DFT results

1. Li3SbS3 (Pna21): r2SCAN meta-GGA maximum thickness-shear electromechanical coupling coefficient k² 1.5 %, highest transverse thin-film piezoelectric coefficient e_31,f 0.25 C m⁻², highest piezoelectric harvester figure of merit 0.42 GPa
2. Al11O15N (P1): r2SCAN meta-GGA maximum thickness-shear electromechanical coupling coefficient k² 0.5 %, highest transverse thin-film piezoelectric coefficient e_31,f 0.25 C m⁻², highest piezoelectric harvester figure of merit 0.8 GPa
3. Nb2Co2AlSb (I-42d): r2SCAN meta-GGA maximum thickness-shear electromechanical coupling coefficient k² 3.5 %, highest transverse thin-film piezoelectric coefficient e_31,f 1.17 C m⁻², highest piezoelectric harvester figure of merit 4.4 GPa
4. CrZrTaO6 (P42nm): r2SCAN+U and HSE06 maximum thickness-shear electromechanical coupling coefficient k² 0.5 %, highest transverse thin-film piezoelectric coefficient e_31,f 0.34 C m⁻², highest piezoelectric harvester figure of merit 0.49 GPa
5. Sr2YCu2CoO7 (Ima2): r2SCAN+U and HSE06 maximum thickness-shear electromechanical coupling coefficient k² 1.0 %, highest transverse thin-film piezoelectric coefficient e_31,f 0.40 C m⁻², highest piezoelectric harvester figure of merit 1.1 GPa
6. TlVO2(SO4)·3H2O (P21): r2SCAN meta-GGA maximum thickness-shear electromechanical coupling coefficient k² 2.5 %, highest transverse thin-film piezoelectric coefficient e_31,f 0.21 C m⁻², highest piezoelectric harvester figure of merit 0.54 GPa
7. Zn4B6O13 (I-43m): r2SCAN meta-GGA maximum thickness-shear electromechanical coupling coefficient k² 0.4 %, highest transverse thin-film piezoelectric coefficient e_31,f 0.17 C m⁻², highest piezoelectric harvester figure of merit 0.5 GPa
8. ZnBe3Te4 (P-43m): r2SCAN meta-GGA maximum thickness-shear electromechanical coupling coefficient k² 1.0 %, highest transverse thin-film piezoelectric coefficient e_31,f 0.19 C m⁻², highest piezoelectric harvester figure of merit 0.5 GPa
9. LaYO3 (C2): r2SCAN meta-GGA maximum thickness-shear electromechanical coupling coefficient k² 0.2 %, highest transverse thin-film piezoelectric coefficient e_31,f 0.09 C m⁻², highest piezoelectric harvester figure of merit 0.05 GPa
10. SrAg2SnSe2S2 (C2): r2SCAN+rVV10 and r2SCAN maximum thickness-shear electromechanical coupling coefficient k² 3.8 %, highest transverse thin-film piezoelectric coefficient e_31,f 0.41 C m⁻², highest piezoelectric harvester figure of merit 1.4 GPa
11. Zn2TeS (P-4m2): r2SCAN meta-GGA maximum thickness-shear electromechanical coupling coefficient k² 0.0 %, highest transverse thin-film piezoelectric coefficient e_31,f 0.05 C m⁻², highest piezoelectric harvester figure of merit 0.03 GPa
12. Mg3Si2O5(OH)4 (P31m): r2SCAN+rVV10 and r2SCAN maximum thickness-shear electromechanical coupling coefficient k² 3.8 %, highest transverse thin-film piezoelectric coefficient e_31,f 0.26 C m⁻², highest piezoelectric harvester figure of merit 1.3 GPa
13. Ca2MgSbAs (Cmc21): r2SCAN+rVV10 and r2SCAN maximum thickness-shear electromechanical coupling coefficient k² 2.4 %, highest transverse thin-film piezoelectric coefficient e_31,f 0.42 C m⁻², highest piezoelectric harvester figure of merit 1.4 GPa
14. SrCaZnSbAs (Cmc21): r2SCAN+rVV10 and r2SCAN maximum thickness-shear electromechanical coupling coefficient k² 3.6 %, highest transverse thin-film piezoelectric coefficient e_31,f 0.55 C m⁻², highest piezoelectric harvester figure of merit 1.9 GPa
15. BaB2S4 (Cc): r2SCAN meta-GGA maximum thickness-shear electromechanical coupling coefficient k² 9.3 %, highest transverse thin-film piezoelectric coefficient e_31,f 0.47 C m⁻², highest piezoelectric harvester figure of merit 2.8 GPa
16. Cu3NbTe2Se2 (Cmm2): r2SCAN+rVV10 and r2SCAN maximum thickness-shear electromechanical coupling coefficient k² 1.0 %, highest transverse thin-film piezoelectric coefficient e_31,f 0.17 C m⁻², highest piezoelectric harvester figure of merit 0.38 GPa